DFT results

Task: estimate the DFT (LDA) result for the point defect Va_O× (site 1 of 4) in ordered Ge0.5Si0.5O2 (No. 7) (24-atom supercell, referenced to the pure elements).
Answer: defect formation enthalpy ΔHf 4.19 eV

Task: estimate the PBE+D3(BJ) result for an isolated sheet of ordered In0.5Ga0.5S0.5Se0.5 (No. 8) (1 ML).
Answer: mean nearest-neighbour (NN) spacing 2.460 Å, thickness t measured between outermost atomic centres 5.359 Å, unit cell dimension a 3.811 Å and lattice constant b 13.21 Å

Q: What does SevenNet-0 (machine-learned potential) give for the (10-10) face of MoC (molybdenum monocarbide) (No. 194) (7.6 Å thick)?
A: The surface energy is 2.28 J/m².

Task: estimate the DFT-PBEsol result for the (110) face of tiemannite (mercury(II) selenide) (6.6 Å thick).
Answer: calculated lowest direct bandgap 0.660 eV
When bulk HgSe (F-43m) is measured, the band gap is 0.0 eV (zero-gap material).

Task: estimate the DFT-r2SCAN result for the point defect C_N (next to 1 Hf, 2 Ti and 3 Zr) in Ti2Zr4HfN7 (No. 8) (14.3% C doping).
Answer: unit cell dimension a 13.94 Å, lattice constant b 3.184 Å, c-axis lattice parameter 7.810 Å, average distance from the dopant site to its 6 nearest neighbors 2.236 Å and relative change in volume per atom 1.164 %

Task: estimate the MACE-MPA-0 (machine-learned potential) result for the point defect Ge_P in Os4CeP12 (No. 204) (on 1 of 24 sublattice sites).
Answer: ΔE_sub 1.07 eV

Q: What does DFT-PBE give for the point defect Va_Li× in LiBaH3 (barium lithium hydride) (No. 221) (40-atom supercell, referenced to the pure elements)?
A: The defect formation enthalpy ΔHf is 3.25 eV.

Q: What does DFT (LDA) give for AlCo2 (No. 164)?
A: The average DOS within approximately ±0.4 eV of the Fermi level is 1.105 states/eV per atom, the spin polarisation near the Fermi level is -50.67 % and the highest spin magnetic moment among all atomic sites is 1.492 μ_B.

Q: What does revPBE give for Hf3P2S3 (No. 189)?
A: The average DOS within approximately ±0.4 eV of the Fermi level is 0.167 states/eV per atom.

Q: What does DFT-PBE give for the 2H-gallium(III) antimonide(11-20) surface (6.5 Å thick)?
A: The ionization energy is 4.79 eV.
Measurements on GaSb (F-43m) find an ionisation energy of 4.76 eV.

Q: What does LAK give for Br substituting for S in NbWS2Se2 (P-6m2) (1 in 8)?
A: The average DOS within approximately ±0.4 eV of the Fermi level is 0.415 states/eV per atom.

Task: estimate the DFT-PBE result for the (010) surface of Ni2GeSi (Pmc21) (11.2 Å film) (remark: doubtful: it includes the strain energy of another functional's geometry).
Answer: surface energy 1.92 J/m²

Task: estimate the PET-OMat-S (machine-learned potential) result for a neutral B vacancy (6-fold site) in NbFeB (P31m) (27-atom cell, from the pure elements).
Answer: defect formation enthalpy ΔHf 2.25 eV

Task: estimate the rVV10 result for NiPS4 (No. 12).
Answer: net magnetization 0.15 μB/atom

Q: What does DFT-PBEsol give for the ordered Sc0.5In0.5N(10-10) surface (No. 166) (5.6 Å thick)?
A: The mean nearest-neighbour (NN) spacing is 2.085 Å, the slab thickness between the outermost nuclei is 4.411 Å and the minimum nearest-neighbour distance is 1.991 Å.

Q: What does WC give for Be5O4S (No. 160)?
A: The calculated widest gap in the density of states around EF is 0.695 eV and the calculated occupied-unoccupied gap is 0.695 eV.

Task: estimate the DFT-PBEsol result for InPd2Lu2 (No. 127).
Answer: volume 20.3 Å^3/atom

Task: estimate the PBE+D3(BJ) result for substitutional Zn on the B site (site 3 of 3) in AlBN2 (Cm) (11.1% Zn substitution) (remark: doubtful).
Answer: M_tot per cell 0.999 μ_B

Q: What does DFT-PBE give for the point defect C_N (next to 3 Sn) in ordered Sn1.5Ge1.5N4 (No. 174) (on 1 of 16 sublattice sites)?
A: The M_tot per cell is 1 μ_B and the highest spin magnetic moment among all atomic sites is 0.351 μ_B.

Task: estimate the DFT-PBE result for Mo substituting for Ta in TaNbP2 (Pmm2) (1 in 8).
Answer: average DOS within approximately ±0.4 eV of the Fermi level 0.224 states/eV per atom

Task: estimate the LAK result for Zn3Mg3S2Se3Te (No. 6) (remark: doubtful: it includes the strain energy of another functional's geometry).
Answer: formation energy referenced to the Pm phases of Zn6S2Se3Te and Mg6S2Se3Te 8.634 meV per atom

Task: estimate the DFT-PBE result for the point defect Ir_Pt (next to 1 Al, 3 P and 4 Ti) in AlPt2Ti2P (No. 160) (on 1 of 8 sublattice sites).
Answer: ΔE_sub 0.28 eV

Q: What does LAK give for the point defect Sb_Si (site 1 of 2) in 4H-carborundum (No. 186) (on 1 of 16 sublattice sites) (remark: doubtful: it includes the strain energy of another functional's geometry)?
A: The ΔE_sub is 5.58 eV.

Task: estimate the DFT-PBE result for a neutral O vacancy (site 2 of 2) in YSi2TaO8 (I-4m2) (36-atom cell).
Answer: average outward displacement of the defect's nearest neighbors -0.223 Å and displacement d_max of the most displaced host atom 0.243 Å